Simulation summary

formula	case	method	remark	result
bare (100) face of TiN	reaction WOCl4 → WOCl3* + Cl* at a full inhibitor layer of butanethiol (bound by BuSH → C4H9S* + ½ H2; 5.6 per nm²), less one molecule per cell,, 1.78 nm² of surface per supercell	optB88-vdW//r²SCAN+rVV10	not checked against measurements; other bonds change too; the adsorbed precursor is ionized, so this holds only at about one per cell; the inhibitors move aside, over an unknown barrier; the reference layer relaxed to a lower form; the top may be a constrained point on the way into the layer	activation energy from the adsorbed state 0.99 eV
bare amorphous HfO2 substrate	reaction Ru(dmbd)(CO)3 → RuC9H10O3* (in which its C bonds to the surface's O; Ru(dmbd)(CO)3 = tricarbonyl(2,3-dimethylbutadiene)ruthenium), 1.19 nm² of surface per supercell	ωB97M-V//r²SCAN+rVV10	r2SCAN+rVV10 missed its lab check on barriers; one patch of a glass that a learned potential made	activation energy from the adsorbed state 0.72 eV; saddle-point energy relative to the isolated reactants -0.64 eV
SiOCH, modeled as methylated amorphous SiO2 with 2.8 Si-CH3 and 1.4 OH per nm²	reaction [C2H3O2]* + Ru(acac)2(CO)2 → [C2H3O2]Ru(acac)2(CO)* + CO (Ru(acac)2(CO)2 = bis(acetylacetonato)dicarbonylruthenium) at a full inhibitor layer of acetic acid (bound by AcOH + OH* → C2H3O2* + H2O; 0.7 per nm²), 1.45 nm² of surface per supercell	optB88-vdW//r²SCAN+rVV10	not checked against measurements; crowded by its periodic images; one patch of a glass that a learned potential made; the slab may have a lower form	activation energy from the adsorbed state 2.86 eV